| Crystal | Space group | System | observed | Method | Remark | Result |
|---|---|---|---|---|---|---|
| Ba-In-Sn compound Ba3In2Sn3 | P21/m, monoclinic | substitutional aluminum on the tin site (9-fold site), sublattice concentration 1/12 | - | DFT-PBEsol | - | DOS near EF (about ±0.4 eV) 0.451 states/eV per atom |
| BaBiO3 | P-1 | Sb substituting for Bi (site 2 of 2), 1 in 6 | - | DFT-r2SCAN | - | DOS near EF (about ±0.4 eV) 0.017 states/eV per atom |
| tantalum vanadium carbide (Ta3V2C5) | C2/m, monoclinic | (100) face, 4.4 Å thick | - | r2SCAN+SOC | doubtful: it includes the strain energy of another functional's geometry | surface energy per unit area 3.7 J/m^2 |
| AlB2 | P6/mmm | (10-11) surface, 10.2 Å film | - | DFT-PBEsol | - | surface energy per unit area 1.8 J/m^2 |
| (110)-oriented zircon-type holmium orthovanadate surface | - | 7.5 Å thick | - | DFT-r2SCAN | doubtful: the reference from which the result counts may be unsound | surface energy per unit area 0.3 J/m^2 |
| ScZrSnC | P-6m2 | (11-20) surface, 8.3 Å film | - | r2SCAN+D3(BJ)-ATM | - | vacuum work function 3.3 eV |
| Zr-Au-Cu compound ZrAuCu4 | F-43m, cubic | neutral copper antisite on the zirconium site, 24-atom simulation cell | - | DFT-PBEsol | - | DOS near EF (about ±0.4 eV) 0.460 states/eV per atom |
| iron titanium silicide (FeTi2Si2) | C2/m, monoclinic | - | - | PBEsol+DMFT | - | maximum long-time d-shell magnetic moment in the paramagnetic phase 0.181 μ_B; largest equal-time local magnetic moment of any d shell 1.670 μ_B; mass enhancement m*/m 1.245 |
| CdCu2SiS2Se2 | Fmm2, orthorhombic | substitutional antimony on the selenium site, sublattice concentration 1/8 | - | DFT (LDA) | doubtful: the moment doesn't fit the electron count, so bands are partly filled on this k-mesh | calculated HOMO-LUMO energy gap ΔEHL 0.000 eV |
| Ba-Sr-Ca compound BaSr2Ca3 | P4/mmm, tetragonal | (110) face, 9.7 Å thick | - | DFT-PBEsol | doubtful: the cells may differ in a second way, such as a distortion that only some of them made, so their differences needn't come from the stated change | surface energy per unit area 0.4 J/m^2 |
| lithium hafnium chloride (Li2HfCl6) | R-3, rhombohedral | - | - | PET-MAD-S 1.6 (machine-learned potential) | doubtful: it includes the strain energy of another functional's geometry | ΔHf -2.1 eV atom⁻¹ |
| Ti-Mo compound Ti4Mo | I4/m, tetragonal | (100) face, 10.7 Å thick | - | DFT-PBEsol | - | vacuum work function 3.8 eV |
| Mg-Rh-Cu-Sn compound MgRhCuSn | F-43m, cubic | (110) face, 4.4 Å thick | - | r2SCAN+SOC | - | vacuum work function 3.7 eV |
| Nb-W-Mn compound Nb3WMn8 | P3m1, trigonal | - | - | DFT (LDA) | - | DOS near EF (about ±0.4 eV) 1.433 states/eV per atom |
| MoVPtWSe8 | P2 | - | - | rev-vdW-DF2 | - | DOS near EF (about ±0.4 eV) 0.474 states/eV per atom |
| magnesium cadmium zinc oxide (MgCd2Zn2O5) | I-4m2, tetragonal | substitutional mercury on the zinc site, sublattice concentration 1/10 | - | DFT-r2SCAN | - | substitution energy 2.8 eV |
| Cd3Se2Te | Imm2 | (010) surface, 19.8 Å film | - | DFT (LDA) | doubtful: it includes the strain energy of another functional's geometry | surface energy per unit area 0.5 J/m^2 |
| Ta-Nb-Ru compound TaNb3Ru12 | Im-3m, cubic | - | - | GAM | - | volume 15 Å3/atom |
| uranium oxysulfide (UOS) | P4/nmm, tetragonal | - | ordered moment 1.9 μB (for U, neutron diffraction) | PBEsol+U | - | maximum local spin moment 1.676 μ_B |
| (001)-oriented cubic NaO3Cl surface | - | 9.9 Å thick | - | HISS | - | calculated electronic band gap 7.8 eV |
| Ag-In compound Ag2In | Pnma, orthorhombic | (010) face, 8.4 Å thick | - | r2SCAN+D4 | - | surface energy per unit area 1.0 J/m^2 |
| Fe-Cr-Mo-Mn compound Fe6Cr2MoMn3 | Immm, orthorhombic | - | - | PET-OMat-S (machine-learned potential) | - | bulk elastic modulus 160 GPa |
| sodium thorium silver selenide (Na2ThAg2Se4) | C2/m, monoclinic | (001) face, 20.8 Å thick | - | r2SCAN+SOC | doubtful: it includes the strain energy of another functional's geometry | surface energy per unit area 0.2 J/m^2 |
| zirconium rhodium copper silicide (ZrRhCuSi2) | I-4m2, tetragonal | (100) face, 7.5 Å thick | - | DFT-PBEsol | - | DOS near EF (about ±0.2 eV) 0.720 states/eV per atom |
| BaCuSn | C2/m | - | - | rMS-RPBEl | - | DOS near EF (about ±0.2 eV) 0.584 states/eV per atom |
| Ru2CsAsP | Cmcm, orthorhombic | - | - | SevenNet-0 (machine-learned potential) | - | ΔHf -0.5 eV atom⁻¹ |
| SrPd2GaSi | P4/nmm | - | - | PET-MAD-S 1.6 (machine-learned potential) | - | ΔHf -0.8 eV atom⁻¹ |
| HfCrAl6 | P4/mmm | - | - | DFT-r2SCAN | - | lattice parameter a 3.882 Å; unit cell dimension c 8.417 Å |
| Y2IrGa3 | P63/mmc | - | - | mBEEF | - | calculated electronic band gap 0.0 eV |
| rock-salt KBr | Fm-3m | (001) surface, 13.1 Å film | - | DFT-HSE06 | - | average nearest-neighbor distance ⟨dNN⟩ 3.313 Å; geometric slab thickness excluding atomic radii 10.04 Å; min. internuclear distance 3.292 Å |
| K2MgGeS4 | I-42m | (100) surface, 3.8 Å film | - | mBEEF | - | ionization potential 6.3 eV |
| In2Y6CO | Fm-3m, cubic | neutral oxygen interstitial, 30-atom simulation cell | - | vdW-DF2 | - | DOS near EF (about ±0.4 eV) 0.451 states/eV per atom |